Task: estimate the r²SCAN+rVV10 result for a shorted metal-ferroelectric-metal structure of Pca2_1 Hf0.5Zr0.5O2(001) with Ru(0001) as top and bottom electrodes (8 cation planes thick, ordered alloy, hcp Ru strained to fit the film, abrupt single-domain model, polarization counted from cubic fluorite, polarized from bottom to top, with one O moved from the film's outermost layer into the electrode at the bottom interface, one per 79 Å², neutral cell, planes counted from the interface that the polarization points away from) (remark: not checked against measurements; the electrode is strained by up to 5.9%).
Answer: out-of-plane component of the cation–anion relative polar displacement for cation layer 2 0.31 Å, out-of-plane component of the cation–anion relative polar displacement for cation layer 3 0.32 Å, out-of-plane component of the cation–anion relative polar displacement for cation layer 4 0.32 Å, out-of-plane component of the cation–anion relative polar displacement for cation layer 5 0.32 Å, out-of-plane component of the cation–anion relative polar displacement for cation layer 6 0.33 Å and out-of-plane component of the cation–anion relative polar displacement for cation layer 7 0.35 Å

Task: estimate the r²SCAN+rVV10 result for the HfN/o-HfO2/HfN stack in short circuit ((001)-oriented Pca2_1 film, N-terminated (111) electrodes) (8 cation layers thick, rock-salt HfN strained to match the film, abrupt interfaces, single domain, polarization referenced to cubic fluorite, layers numbered from the interface the polarization points away from) (remark: not checked against measurements; the electrode is strained by up to 5.8%; an electrode reconstructed).
Answer: out-of-plane component of the cation–anion relative polar displacement for cation layer 2 0.28 Å, out-of-plane component of the cation–anion relative polar displacement for cation layer 3 0.31 Å, out-of-plane component of the cation–anion relative polar displacement for cation layer 4 0.31 Å, out-of-plane component of the cation–anion relative polar displacement for cation layer 5 0.32 Å, out-of-plane component of the cation–anion relative polar displacement for cation layer 6 0.33 Å and out-of-plane component of the cation–anion relative polar displacement for cation layer 7 0.31 Å

Task: estimate the r²SCAN+rVV10 result for a shorted metal-ferroelectric-metal structure of Pca2_1 HfO2(001) with W(110) as top and bottom electrodes (8 cation planes thick, bcc W strained to fit the film, abrupt single-domain model, polarization counted from cubic fluorite, with 1/2 O removed and 1/2 N added for each outermost cation at its top interface, polarized toward the top interface, planes counted from the interface that the polarization points away from) (remark: not checked against measurements).
Answer: out-of-plane component of the cation–anion relative polar displacement for cation layer 2 0.26 Å, out-of-plane component of the cation–anion relative polar displacement for cation layer 3 0.27 Å, out-of-plane component of the cation–anion relative polar displacement for cation layer 4 0.27 Å, out-of-plane component of the cation–anion relative polar displacement for cation layer 5 0.28 Å, out-of-plane component of the cation–anion relative polar displacement for cation layer 6 0.27 Å and out-of-plane component of the cation–anion relative polar displacement for cation layer 7 0.27 Å

Q: What does r²SCAN+rVV10 give for the TaN/o-Hf0.5Zr0.5O2/TaN stack in short circuit ((001)-oriented Pca2_1 film, Ta-terminated (111) electrodes) (8 cation planes thick, ordered alloy, rock-salt TaN strained to fit the film, abrupt single-domain model, polarization counted from cubic fluorite, with 1/2 O removed and 1/2 F added for each outermost cation at its top interface, polarized toward the top interface, planes counted from the interface that the polarization points away from) (remark: not checked against measurements; an electrode reconstructed)?
A: The out-of-plane component of the cation–anion relative polar displacement for cation layer 2 is 0.31 Å, the out-of-plane component of the cation–anion relative polar displacement for cation layer 3 is 0.32 Å, the out-of-plane component of the cation–anion relative polar displacement for cation layer 4 is 0.32 Å, the out-of-plane component of the cation–anion relative polar displacement for cation layer 5 is 0.32 Å, the out-of-plane component of the cation–anion relative polar displacement for cation layer 6 is 0.33 Å and the out-of-plane component of the cation–anion relative polar displacement for cation layer 7 is 0.32 Å.

Task: estimate the r²SCAN+rVV10 result for a shorted capacitor of polar (Pca21) Hf0.5Zr0.5O2 (001) between N-ended HfN(111) electrodes (8 cation planes thick, ordered alloy, rock-salt HfN strained to fit the film, abrupt single-domain model, polarization counted from cubic fluorite, planes counted from the interface that the polarization points away from) (remark: not checked against measurements; the electrode is strained by up to 5.3%; an electrode reconstructed).
Answer: out-of-plane component of the cation–anion relative polar displacement for cation layer 2 0.25 Å, out-of-plane component of the cation–anion relative polar displacement for cation layer 3 0.27 Å, out-of-plane component of the cation–anion relative polar displacement for cation layer 4 0.26 Å, out-of-plane component of the cation–anion relative polar displacement for cation layer 5 0.27 Å, out-of-plane component of the cation–anion relative polar displacement for cation layer 6 0.26 Å and out-of-plane component of the cation–anion relative polar displacement for cation layer 7 0.27 Å

Q: What does r²SCAN+rVV10 give for the TiN/o-Hf0.5Zr0.5O2/TiN stack in short circuit ((001)-oriented Pca2_1 film, Ti-terminated (111) electrodes) (8 cation planes thick, ordered alloy, rock-salt TiN strained to fit the film, single domain, polarization counted from cubic fluorite, with Sn in place of all the outermost cations at its top interface, polarized away from the top interface, planes counted from the interface that the polarization points away from) (remark: not checked against measurements; an interface reacted; the film became distorted at an interface)?
A: The out-of-plane component of the cation–anion relative polar displacement for cation layer 2 is 0.07 Å, the out-of-plane component of the cation–anion relative polar displacement for cation layer 3 is 0.16 Å, the out-of-plane component of the cation–anion relative polar displacement for cation layer 4 is 0.16 Å, the out-of-plane component of the cation–anion relative polar displacement for cation layer 5 is 0.16 Å, the out-of-plane component of the cation–anion relative polar displacement for cation layer 6 is 0.17 Å and the out-of-plane component of the cation–anion relative polar displacement for cation layer 7 is 0.10 Å.